First-principles data

According to DFT-HSE06, Zr2NbC (#63) has a mean density of states in a window of roughly ±0.2 eV centred on EF of 0.680 states/eV per atom.

According to DFT-PBEsol, NiIrZrMg (#216) has a mean density of states in a window of roughly ±0.2 eV centred on EF of 0.598 states/eV per atom and a mean magnitude of the group velocity on the Fermi surface of 4.898 10⁵ m/s.

At the r2SCAN+rVV10 level, HfNi2Si2 (I4/mmm) shows a mean density of states in a window of roughly ±0.2 eV centred on EF of 0.496 states/eV per atom.

At the LDA+SOC level, PdTaS2 (#187) shows a mean density of states in a window of roughly ±0.2 eV centred on EF of 0.471 states/eV per atom and a mean magnitude of the group velocity on the Fermi surface of 3.761 10⁵ m/s.

According to DFT-r2SCAN, AuPd2V (#123) has a mean density of states in a window of roughly ±0.2 eV centred on EF of 0.916 states/eV per atom and a mean magnitude of the group velocity on the Fermi surface of 3.834 10⁵ m/s.

According to DFT-r2SCAN, NbHfN2 (#164) (in the HfZrN2 lattice) has a mean density of states in a window of roughly ±0.2 eV centred on EF of 0.183 states/eV per atom.

At the DFT (LDA) level, LaAu4ZnIn (I-4m2) (on the lattice of SrAu4ZnIn) shows a mean density of states in a window of roughly ±0.2 eV centred on EF of 0.361 states/eV per atom.

According to DFT-r2SCAN, NiCoLaAs2 (#119) (-3% [001] uniaxial strain, lateral dimensions fixed) (remark: doubtful: it relaxed to a cell whose proportions differ from the given one's by over 8%) has a mean density of states in a window of roughly ±0.2 eV centred on EF of 0.445 states/eV per atom, a near-EF spin polarization of -3.40 %, a maximum site-projected spin moment of 1.399 Bohr magnetons, an elastic strain energy of 5.927 meV atom⁻¹ and a uniaxial tensile stress (negative in compression) of -3.693 GPa.

According to DFT-r2SCAN, InIr2Sc (#225) has a mean density of states in a window of roughly ±0.2 eV centred on EF of 0.172 states/eV per atom, a mean magnitude of the group velocity on the Fermi surface of 4.447 10⁵ m/s, a free-carrier plasma energy averaged over all directions of 2.704 eV and a directionally averaged resistivity–mean free path product of 48.12 10⁻¹⁶ Ω m².

According to r2SCAN+D3(BJ), Nb3S2 (#139) has a mean density of states in a window of roughly ±0.2 eV centred on EF of 0.450 states/eV per atom.

At the HSE12 level, YSc2InN (P4/mmm) (+0.75% uniaxial strain along [110]) shows a mean density of states in a window of roughly ±0.2 eV centred on EF of 0.378 states/eV per atom, an elastic strain energy of 0.780 meV atom⁻¹ and a uniaxial tensile stress (negative in compression) of 1.706 GPa.

According to DFT (LDA), Ni3IrZr2 (#166) has a mean density of states in a window of roughly ±0.2 eV centred on EF of 0.864 states/eV per atom.

According to OFR2, Ni2BaAs2 (#12) has a mean density of states in a window of roughly ±0.2 eV centred on EF of 0.650 states/eV per atom.

At the LDA (VWN) level, Ir2Mn (#65) (+3.6% [010] uniaxial strain, lateral dimensions fixed) shows a mean density of states in a window of roughly ±0.2 eV centred on EF of 1.026 states/eV per atom, a near-EF spin polarization of 46.90 % and a maximum site-projected spin moment of 2.727 Bohr magnetons.

According to DFT-r2SCAN, Ni2Ta (#71) has a mean density of states in a window of roughly ±0.2 eV centred on EF of 0.397 states/eV per atom, a mean magnitude of the group velocity on the Fermi surface of 4.471 10⁵ m/s, an isotropic shear modulus μ (Hill approximation) of 85.98 GPa, an isotropic Young's modulus in the Voigt–Reuss–Hill (VRH) scheme of 229.6 GPa, a Poisson's ratio (Hill) of 0.335 and a speed of sound (longitudinal, polycrystalline) of 5.212 km/s.

At the DFT (LDA) level, Tl2SnSTe2 (P3m1) shows a mean density of states in a window of roughly ±0.2 eV centred on EF of 0.662 states/eV per atom.

According to WC, CoZr5 (#123) (sheared by +4.5% between the [100] and [001] axes) has a mean density of states in a window of roughly ±0.2 eV centred on EF of 1.094 states/eV per atom, an elastic strain energy of 6.195 meV atom⁻¹ and a shearing stress (τ) of 2.197 GPa.

At the optB86b-vdW level, CuRh2Ta (#225) shows a mean density of states in a window of roughly ±0.2 eV centred on EF of 0.267 states/eV per atom and a mean magnitude of the group velocity on the Fermi surface of 4.649 10⁵ m/s.

According to DFT-HSE06, HfZrCu2 (P4mm) has a mean density of states in a window of roughly ±0.2 eV centred on EF of 0.470 states/eV per atom and a mean magnitude of the group velocity on the Fermi surface of 5.261 10⁵ m/s.

According to DFT-PBEsol, NiAgRu2 (#99) has a mean density of states in a window of roughly ±0.2 eV centred on EF of 1.098 states/eV per atom, a mean magnitude of the group velocity on the Fermi surface of 3.453 10⁵ m/s, an isotropic shear modulus μ (Hill approximation) of 101.0 GPa, an isotropic Young's modulus in the Voigt–Reuss–Hill (VRH) scheme of 261.6 GPa, a C11 of 405.6 GPa and a C12 of 65.40 GPa.

According to DFT-HSE06, WNi4 (I4/m) (+2.4% uniaxial strain along [110], other dimensions held) has a mean density of states in a window of roughly ±0.2 eV centred on EF of 0.514 states/eV per atom, an elastic strain energy of 7.417 meV atom⁻¹ and a uniaxial tensile stress (negative in compression) of 8.489 GPa.

At the DFT (LDA) level, Zn2PdBaSi (#107) (sheared by +3% between the [110] and [001] axes) shows a mean density of states in a window of roughly ±0.2 eV centred on EF of 0.462 states/eV per atom.

According to MVS, GaAlAu4Mg2Ca2 (#21) ((010)-plane biaxial strain: -4.5%, cell clamped out of plane) (remark: doubtful) has a mean density of states in a window of roughly ±0.2 eV centred on EF of 0.372 states/eV per atom.

According to OFR2, CuAg (#221) (in the PdCu lattice) has a mean density of states in a window of roughly ±0.2 eV centred on EF of 0.285 states/eV per atom.